First-principles data

ordered HfS0.75Se1.25 (space group P3m1), antimony atom occupying a selenium lattice site (Sb_Se) (site 4 of 5), 1/20 substitution
functional: rVV10
remark: doubtful: the moment doesn't fit the electron count, so bands are partly filled on this k-mesh
total magnetization of the cell: 0.556 μB
largest single-site spin moment (m_max): 0.166 μB

Sc2GeSb2Te7 (space group P-3m1), bismuth atom occupying a tellurium lattice site (Bi_Te) (next to 3 Sc), 1/21 substitution
functional: DFT-r2SCAN
remark: doubtful: the moment doesn't fit the electron count, so bands are partly filled on this k-mesh
total magnetization of the cell: 0.777 μB
largest single-site spin moment (m_max): 0.193 μB

Ba2CaPd3O6 (space group Fmmm), copper atom occupying a palladium lattice site (Cu_Pd) (site 2 of 2), 1/6 substitution
functional: r²SCAN+D3(BJ)
total magnetization of the cell: 1 μB
largest single-site spin moment (m_max): 0.589 μB

ordered In0.375Ga0.5Al0.125Sb (space group Cm), neutral antimony-on-indium antisite (Sb_In) (site 1 of 3), 48 atoms per supercell
functional: M08-SO
remark: doubtful
total magnetization of the cell: 0.500 μB
largest single-site spin moment (m_max): 0.095 μB

BaYF5 (space group C2/c), selenium atom occupying a fluorine lattice site (Se_F) (2-fold site), 1/20 substitution
functional: DFT-PBEsol
total magnetization of the cell: 1 μB
largest single-site spin moment (m_max): 0.685 μB

In6AlP5Sb2 (space group R3m), S substituting for P (site 2 of 5), 20% S
functional: DFT (LDA)
remark: doubtful
total magnetization of the cell: 0.073 μB
largest single-site spin moment (m_max): 0.052 μB

FePd9Sn2 (space group P4/mmm), neutral palladium monovacancy (V_Pd) (site 3 of 4), 24 atoms per supercell
functional: DFT-HSE06
total magnetization of the cell: 9.229 μB
largest single-site spin moment (m_max): 3.895 μB

half-Heusler NbIrGe (space group F-43m), neutral niobium monovacancy (V_Nb), 24 atoms per supercell
functional: DFT-r2SCAN
remark: doubtful
total magnetization of the cell: 0.333 μB
largest single-site spin moment (m_max): 0.057 μB

FrTl2Cl3 (space group I4/mmm), neutral chlorine monovacancy (V_Cl) (next to 1 Fr and 5 Tl), 30 atoms per supercell
functional: DFT-r2SCAN
total magnetization of the cell: 1 μB
largest single-site spin moment (m_max): 0.225 μB

Cu2ZnSnS4 (copper zinc tin sulphide) (space group I-4), palladium atom occupying a zinc lattice site (Pd_Zn), 1/4 substitution
functional: DFT-HSE06
remark: doubtful
total magnetization of the cell: 0.000 μB

Li2BaSiSSe3 (space group Cm), chlorine atom occupying a selenium lattice site (Cl_Se) (site 1 of 2), 1/12 substitution
functional: WC
total magnetization of the cell: 1 μB
largest single-site spin moment (m_max): 0.462 μB

Al2SiO5 (space group Pnnm), bismuth atom occupying a silicon lattice site (Bi_Si), 1/4 substitution
functional: mBJ
total magnetization of the cell: 1 μB
largest single-site spin moment (m_max): 0.227 μB

KLi2SbSe4 (space group I-42m), bismuth atom occupying a selenium lattice site (Bi_Se), 1/16 substitution
functional: rSCAN
remark: doubtful
total magnetization of the cell: 0.333 μB
largest single-site spin moment (m_max): 0.139 μB

ordered GeS0.25Se0.5Te0.25, phosphorus atom occupying a selenium lattice site (P_Se) (site 1 of 2) in a sheet, 1/8 substitution
functional: DFT-HSE06
total magnetization of the cell: 1 μB
largest single-site spin moment (m_max): 0.042 μB

CaAl2Se4 (space group Cccm), neutral Al interstitial, 28-atom cell
functional: DFT-PBEsol
remark: doubtful
total magnetization of the cell: 0.476 μB
largest single-site spin moment (m_max): 0.118 μB

Sr3Bi2 (tristrontium dibismuthide) (space group R-3c), neutral bismuth monovacancy (V_Bi), 30 atoms per supercell
functional: DFT-r2SCAN
total magnetization of the cell: 1 μB
largest single-site spin moment (m_max): 0.051 μB

double perovskite Sr2AlTaO6 (space group Fm-3m), Cd substituting for Ta, 1 in 4
functional: DFT-r2SCAN
total magnetization of the cell: 3 μB
largest single-site spin moment (m_max): 0.295 μB

4H-ZnS (space group P63mc), Ti substituting for Zn (site 2 of 2), 1 in 16
functional: r²SCAN+D3(BJ)-ATM
total magnetization of the cell: 2 μB
largest single-site spin moment (m_max): 1.470 μB

chalcopyrite copper indium disulfide, zirconium atom occupying an indium lattice site (Zr_In), 1/8 substitution
functional: r²SCAN+D3(BJ)-ATM
total magnetization of the cell: 0.926 μB
largest single-site spin moment (m_max): 0.434 μB

tetragonal strontium titanium trioxide, calcium atom occupying a titanium lattice site (Ca_Ti), 1/8 substitution
functional: LDA+U
remark: doubtful: the moment doesn't fit the electron count, so bands are partly filled on this k-mesh
total magnetization of the cell: 1.075 μB
largest single-site spin moment (m_max): 0.108 μB

CuBC4N4 (copper(I) tetracyanoborate) (space group P-43m), platinum atom occupying a copper lattice site (Pt_Cu), 1/4 substitution
functional: DFT-PBEsol
total magnetization of the cell: 1 μB
largest single-site spin moment (m_max): 0.557 μB

Mg2Cd2SeTe3 (space group R3m), V substituting for Cd (next to 4 Te), 1 in 8
functional: DFT-r2SCAN
remark: doubtful: the run may have ended in a false, metastable or unconverged electronic or spin state
total magnetization of the cell: 2.926 μB
largest single-site spin moment (m_max): 2.638 μB

ordered W0.75Mo0.25S1.25Te0.75 (space group P3m1), neutral sulfur monovacancy (V_S) (site 1 of 5), 36 atoms per supercell
functional: HISS
remark: doubtful
total magnetization of the cell: 0.198 μB
largest single-site spin moment (m_max): 0.421 μB

Rb2CaNiF6 (space group Fm-3m), neutral F vacancy, 30-atom cell
functional: DFT-PBEsol
total magnetization of the cell: 5 μB
largest single-site spin moment (m_max): 1.670 μB

scheelite-type rubidium perrhenate, molybdenum atom occupying a rhenium lattice site (Mo_Re), 1/8 substitution
functional: HLE16
total magnetization of the cell: 1.052 μB
largest single-site spin moment (m_max): 0.356 μB

CuZnP2O7 (space group C2), N substituting for O (site 1 of 4), 1 in 28
functional: BEEF-vdW
total magnetization of the cell: 5 μB
largest single-site spin moment (m_max): 0.673 μB

Bi2Te2S (space group P-1), neutral tellurium-on-bismuth antisite (Te_Bi) (6-fold site), 30 atoms per supercell
functional: DFT-r2SCAN
remark: doubtful: the moment doesn't fit the electron count, so bands are partly filled on this k-mesh
total magnetization of the cell: 0.659 μB
largest single-site spin moment (m_max): 0.073 μB

ZrGeO4 (zirconium orthogermanate) (space group I4_1/a), iron atom occupying a germanium lattice site (Fe_Ge), 1/8 substitution
functional: DFT-r2SCAN
total magnetization of the cell: 4 μB
largest single-site spin moment (m_max): 3.123 μB

ramsdellite-type titanium(IV) oxide, iridium atom occupying a titanium lattice site (Ir_Ti), 1/8 substitution
functional: DFT-r2SCAN
total magnetization of the cell: 1 μB
largest single-site spin moment (m_max): 0.523 μB

Fe2P2O7 (space group P21/c), neutral O interstitial, 44-atom cell
functional: DFT-PBEsol
total magnetization of the cell: 34 μB
largest single-site spin moment (m_max): 3.674 μB

ordered Hf0.8Ti0.2S0.2Se1.8, neutral hafnium monovacancy (V_Hf) (site 1 of 4) in a sheet, 30 atoms per supercell
functional: DFT (LDA)
remark: doubtful: the moment doesn't fit the electron count, so bands are partly filled on this k-mesh
total magnetization of the cell: 0.667 μB
largest single-site spin moment (m_max): 0.263 μB

ordered Ga0.4Al0.6P0.2As0.8 (space group Imm2), neutral aluminum-on-arsenic antisite (Al_As) (site 2 of 4), 30 atoms per supercell
functional: OFR2
remark: doubtful: the moment doesn't fit the electron count, so bands are partly filled on this k-mesh
total magnetization of the cell: 0.896 μB
largest single-site spin moment (m_max): 0.063 μB